We ran vdW-DF-cx on monoclinic Ba2SrPbTeS3 (Pm) (remark: doubtful) and found that its hole mass (harmonic mean over directions) is 0.576 m_e.
We ran SOGGA11 on orthorhombic Ba2SrS3 (Immm) and found that its lowest optical phonon at the zone centre (negative if imaginary) is 55.22 cm⁻¹.
When Ti4O5 (I4/m) is calculated with DFT (r2SCAN) (remark: doubtful), the lowest optical phonon at the zone centre (negative if imaginary) is 40.56 cm⁻¹.
When rhombohedral Zn3MoO6 (R3) (-1% biaxial strain in the (0001) plane) is calculated with DFT (r2SCAN), the lattice constant a is 5.131 Å, the lattice constant c is 13.98 Å, the density is 6.066 g/cm³, the mean distance to the nearest neighbour is 1.893 Å, the shortest distance from Mo to its first shell of neighbours is 1.817 Å and the longest distance from Mo to its first shell of neighbours is 1.817 Å.